{"compound": "rock-salt TiN", "space_group": "Fm-3m", "system": "(110) surface, 7.5 Å film", "method": "PW91", "remark": "doubtful: it includes the strain energy of another functional's geometry", "surface energy γ [J m⁻²]": 2.7}
{"compound": "C54 TiSi2", "space_group": "Fddd", "system": "(001) surface, 6.4 Å film", "method": "DFT (PBE)", "surface energy γ [J m⁻²]": 1.9}
{"compound": "NiSi", "space_group": "Pmmn", "system": "(010) surface, 13.1 Å film", "method": "DFT-LDA", "remark": "doubtful: it includes the strain energy of another functional's geometry", "surface energy γ [J m⁻²]": 2.2}
{"compound": "Nb2Mo3(110) slab", "space_group": "I4/mmm", "system": "9.0 Å thick", "method": "DFT (PBEsol)", "surface energy γ [J m⁻²]": 2.9}
{"compound": "δ′-NbN", "space_group": "P63/mmc", "system": "(10-10) surface, 10.3 Å film", "method": "DFT (PBEsol)", "remark": "doubtful: it includes the strain energy of another functional's geometry", "surface energy γ [J m⁻²]": 2.6}
{"compound": "rutile MgF2", "space_group": "P42/mnm", "system": "(100) surface, 6.9 Å film", "method": "PET-MAD-S 1.6 (machine-learned potential)", "surface energy γ [J m⁻²]": 0.9}
{"compound": "wurtzite MgTe", "space_group": "P63mc", "system": "(10-10) surface, 7.9 Å film", "method": "DFT (PBEsol)", "surface energy γ [J m⁻²]": 0.3}
{"compound": "fcc ruthenium(111) slab", "system": "13.0 Å thick", "method": "DFT-LDA", "surface energy γ [J m⁻²]": 2.9}